C15 YPt2(100), top layer a half-occupied layer of Y, then 2 Pt / r2SCAN / surface energy 1.49 J/m²
Sr2SnSbAs(10-1) (space group No. 11), top layer Sn, then Sb / r2SCAN+rVV10 / surface energy 0.51 J/m²
SrPtCuGa2 (space group P4/nmm), (100) surface, ending in SrPtCuGa2 over SrPtCuGa2 / r2SCAN / surface energy 1.03 J/m²
scandium niobium silicide Sc2Nb3Si4 (space group No. 62), (001) face, top layer Sc2Nb2, then Si / r2SCAN / surface energy 2.37 J/m²